With r2SCAN meta-GGA, we obtain for Sc3GaN [Pm-3m] a crystallographic density Dx of 4.35 g/cm^3, a formation energy ΔEcp relative to the most competing phases of -83 meV atom⁻¹, a cohesion energy of 5.23 eV per atom and an electronic DOS g(EF) of 0.44 per eV per atom.
Calculations on hexagonal GdInO3 with HSE06 hybrid DFT yield an E_f of -2.60 eV per atom.
Calculations on Ca3RuO6 [P2_1/c] with HSE06 hybrid DFT yield a computed energy band gap of 0.93 eV.
With HSE06 hybrid DFT, we obtain for CuCd2GaTe4 [I-42m] a computed smallest direct band-gap energy Eg,dir of 1.34 eV.
Calculations on Sn3Te2S [P-3m1] with r²SCAN+rVV10 yield a crystallographic density Dx of 6.15 g/cm^3, a formation energy ΔEcp relative to the most competing phases of 48 meV atom⁻¹, a cohesion energy of 3.39 eV per atom and an electronic DOS g(EF) of 0.01 per eV per atom.
Calculations on the (20-21) surface plane of CoIr [P-6m2] with r2SCAN meta-GGA yield an E_surf of 2.55 J/m2.
With r²SCAN+rVV10, we obtain for K4ZrTe4 [P4_2/nmc] a computed energy band gap of 2.45 eV.
With HSE06 hybrid DFT, we obtain for BaSi2O2N2 [Pbcn] a computed energy band gap of 4.44 eV. In experiments on BaSi2O2N2 (phase not stated), the band gap is 6.6 eV.
With HSE06 hybrid DFT, we obtain for BiSb3S6 [P2_1/m] a computed smallest direct band-gap energy Eg,dir of 1.82 eV.
With HSE06 hybrid DFT, we obtain for FeOCl-type ZrNI a computed smallest direct band-gap energy Eg,dir of 2.19 eV and a computed Eg (with SOC) of 2.02 eV.
With the RPA on formation and cohesion (on r²SCAN's orbitals), we obtain for SrMg2Sb2 [P-3m1] a RPA atomization energy per atom of 2.89 eV per atom and a formation energy in the random phase approximation of -0.94 eV per atom.
With r2SCAN meta-GGA, we obtain for Sc3Fe7B2 [R-3m] a shear modulus G of 89 GPa and an elastic modulus (E) of 222 GPa.